At the r2SCAN+rVV10 level, a surface Ru atom (bonded to 9 Ru, and to O of the adsorbate; 1.2 Å below the adsorbate-free surface's top heavy atom) beside intact adsorbed MeCHO on Ru(0001) with a quarter monolayer of atomic oxygen adsorbed at hcp hollows in a (2×2) arrangement (θ = 0.99 nm⁻²) shows a smallest bonded Ru–Ru distance of 2.58 angstrom, a d_max(Ru–Ru) of 2.72 angstrom and a distance from surface Ru to the bonded O atom of the adsorbate of 2.13 angstrom.